Computed values

DD-RSH-CAM predicts that carbon substituting for tungsten in 2H-WSe2 has a distance from the C atom to its nearest neighbour, Se (charge -2) of 1.96 Å and a displacement of the C atom from the lattice site (charge -2) of 1.52 Å.

r2SCAN+rVV10 gives carbon substituting for selenium in cristobalite-like GeSe2 (space group I-42d) a distance from the C atom to its nearest neighbour, Se (charge 0) of 1.83 Å, a displacement of the C atom from the lattice site (charge 0) of 0.58 Å, a distance from the C atom to its nearest neighbour, Se (charge -1) of 1.85 Å, a displacement of the C atom from the lattice site (charge -1) of 1.04 Å, a distance from the C atom to its nearest neighbour, Se (charge -2) of 1.87 Å and a displacement of the C atom from the lattice site (charge -2) of 0.86 Å.